Calculated properties

HSE06 gives the (010) surface of Au3In2Sb (space group Cmcm) (11.1 Å film) a calculated band gap of 0.0 eV.

HSE06 gives Y4Ir2Pd (space group C2/m) a calculated band gap of 0.0 eV.

HSE06 predicts that K3NaH4S4 (space group P1) has a calculated band gap of 4.1 eV.

r2SCAN+SOC predicts that a (0 1 0)-oriented Mo4TaTi surface (space group Cmmm) (9.5 Å film) has a calculated band gap of 0.0 eV.

PBEsol gives ordered Hf0.2Ti0.8N (space group Immm) a calculated band gap of 0.0 eV.

PBEsol+SOC predicts that BiCeNi (space group F-43m) has a calculated band gap of 0.0 eV.

HSE06 gives a (0 1 0)-oriented CoTa surface (space group Cmcm) (8.3 Å film) a calculated band gap of 0.0 eV.

HISS+SOC gives AgPt4 (space group I4/m) a calculated band gap of 0.0 eV.

PBEsol gives GaInPt4Zn2 (space group Amm2) a calculated band gap of 0.0 eV.

LDA gives the (10-10) surface of Ni2CuIn2 (space group P-3m1) (10.7 Å film) a calculated band gap of 0.0 eV.

HSE12s predicts that a (1 0 0)-oriented BaBiF2Sr surface (space group I4mm) (8.2 Å film) has a calculated band gap of 0.0 eV.

GW (G0W0@r2SCAN) predicts that BiLaSe4Tl2 (space group P2/m) has a calculated band gap of 1.1 eV.